First-principles data

a rearranged form of amorphous SiO2 with free OH, after adsorbing 1.4 HF per nm² (1.45 nm² cell) was studied in r2SCAN+rVV10 (remark: a rebuilt layer, which a real surface needn't reach; one patch of a glass that a learned potential made), where its highest occupied level of the slab's upper half (relative to vacuum) equals -8.37 eV and its lowest unoccupied level of the slab's upper half (relative to vacuum) equals -1.95 eV.
I-exchanged Si(110):H (one H per top Si atom) with 2.4 H per nm² converted to I (1.25 nm² surface cell) was studied in HSE06//r2SCAN+rVV10 (remark: r2SCAN+rVV10 missed its lab check on level shifts), where its highest occupied level of the slab's upper half (relative to vacuum) equals -5.49 eV and its lowest unoccupied level of the slab's upper half (relative to vacuum) equals -3.85 eV.
Within HSE06//r2SCAN+rVV10, the fluorinated monoclinic HfO<sub>2</sub>(001) surface bearing 7.6 bridging F/nm², after 1.9 O/nm² were each substituted by 2 F (1.05 nm² surface cell) (remark: a rebuilt layer, which a real surface needn't reach; the starting surface has a lower form) is found to have a highest occupied level of the slab's upper half (relative to vacuum) of -9.61 eV and a lowest unoccupied level of the slab's upper half (relative to vacuum) of -3.55 eV.
a rearranged, otherwise clean β-Si<sub>3</sub>N<sub>4</sub>(0001) slab with HF adsorbed at an areal density of 9.3 nm⁻² (1.50 nm² surface cell) was studied in r2SCAN+rVV10 (remark: a rebuilt layer, which a real surface needn't reach), where its highest occupied level of the slab's upper half (relative to vacuum) equals -5.62 eV and its lowest unoccupied level of the slab's upper half (relative to vacuum) equals -0.73 eV.
Within HSE06//r2SCAN+rVV10, initially bare 4H-SiC(11-20), after adsorbing 18.6 F per nm² (1.07 nm² cell) (remark: a rebuilt layer, which a real surface needn't reach; r2SCAN+rVV10 missed its lab check on level shifts) is found to have a highest occupied level of the slab's upper half (relative to vacuum) of -7.57 eV and a lowest unoccupied level of the slab's upper half (relative to vacuum) of -5.10 eV.
Within r2SCAN+rVV10, HF-dosed m-ZrO<sub>2</sub>(-111), initially clean, at an uptake of 3.0 HF nm⁻² (1.33 nm² surface cell) (remark: a rebuilt layer, which a real surface needn't reach) is found to have a highest occupied level of the slab's upper half (relative to vacuum) of -6.98 eV and a lowest unoccupied level of the slab's upper half (relative to vacuum) of -2.53 eV.
Within r2SCAN+rVV10, GaN(10-10) with one NH<sub>2</sub> on each top Ga and one H on each top N, after adsorption of 1.0 HF per nm² (0.99 nm² surface cell) is found to have a highest occupied level of the slab's upper half (relative to vacuum) of -5.61 eV and a lowest unoccupied level of the slab's upper half (relative to vacuum) of -2.76 eV.
diamond(100)-(2×1), with one H on each dimer atom, after adsorbing 7.9 O per nm² (1.01 nm² surface cell) was studied in r2SCAN+rVV10 (remark: this method missed its lab check on level shifts), where its highest occupied level of the slab's upper half (relative to vacuum) equals -5.28 eV and its lowest unoccupied level of the slab's upper half (relative to vacuum) equals -0.53 eV.
Within r2SCAN+rVV10, initially bare rutile GeO2(110), after adsorbing 0.9 HBr per nm² (1.07 nm² cell) (remark: sensitive to the slab's thickness) is found to have a highest occupied level of the slab's upper half (relative to vacuum) of -7.96 eV and a lowest unoccupied level of the slab's upper half (relative to vacuum) of -5.79 eV.
Within HSE06//r2SCAN+rVV10, Ge(111), with one H on each top Ge atom, after adsorbing 0.8 O per nm² (1.25 nm² cell) (remark: r2SCAN+rVV10 missed its lab check on level shifts) is found to have a highest occupied level of the slab's upper half (relative to vacuum) of -4.76 eV and a lowest unoccupied level of the slab's upper half (relative to vacuum) of -3.60 eV.